At the DFT (PBEsol) level, HfWN [P31m] shows an elastic constant C33 of 462.7 GPa, an elastic constant C44 of 159.6 GPa, a Poisson's ratio (Hill average) of 0.264, a longitudinal speed of sound in a polycrystal of 5.557 km/s, a transverse speed of sound in a polycrystal of 3.148 km/s and an elastic Debye temperature of 440.4 K.

According to r2SCAN meta-GGA, Cs2RuClBr5 [I4mm] has a net moment of 0.22 μB/atom.

According to DFT-LDA, Y₂PtAg [Amm2] (remark: doubtful: it includes the strain energy of another functional's geometry) has an energy of formation of -0.77 eV/atom.

According to r2SCAN meta-GGA, Mg3Sc2O6 [R3m] has a density of 3.221 g/cm³, a mean distance to the nearest neighbour of 1.982 Å, a lattice constant a of 3.349 Å, a lattice constant c of 41.22 Å and a mean distance from the Sc site to its first shell of neighbours of 2.096 Å.

At the PET-OMat-S (machine-learned potential) level, YCrF₆ [R3̄] (-4.5% biaxial strain in the (0001) plane) shows a volume of 16.2 Å³/atom.

According to HSE06 hybrid DFT, Ti₂RuB₂ [P4/mbm] has a density of states within about 0.2 eV of the Fermi level of 0.119 states/eV per atom.

According to AFQMC, RbClF₂ [R3̄m] has a cohesive energy of 2.694 eV/atom.

At the MACE-MPA-0 (machine-learned potential) level, Ti₂Nb₅ [R3̄m] shows a shear modulus (Hill average) of 17.67 GPa, a Young's modulus (Hill average) of 50.87 GPa, an elastic constant C11 of 159.2 GPa, an elastic constant C12 of 129.6 GPa, an elastic constant C13 of 131.0 GPa and an elastic constant C33 of 158.4 GPa.

According to r2SCAN-L, L12 NiPt₃ [Pm3̄m] (remark: doubtful) has a spin polarisation near the Fermi level of -44.35 %.

At the HSE06 hybrid DFT level, Co₂N (dicobalt nitride) [Pnnm] (+1.8% shear strain between [010] and [100]) shows a density of states within about 0.2 eV of the Fermi level of 0.414 states/eV per atom, an energy relative to the unstrained cell of 1.428 meV/atom and a shear stress of 2.937 GPa.

According to r2SCAN+rVV10, AcCuF₆ [C2/m] (at 7.5 GPa) has a net moment of 0.00 μB/atom.

At the DFT (PBEsol) level, CaBi₂SO₃ [Cm] shows a hole mass (harmonic mean over directions) of 1.022 m_e, a shear modulus (Hill average) of 16.00 GPa, a Young's modulus (Hill average) of 40.47 GPa, a highest zone-centre vibration of the computed cell of 484.9 cm⁻¹, a Poisson's ratio (Hill average) of 0.264 and a longitudinal speed of sound in a polycrystal of 2.835 km/s.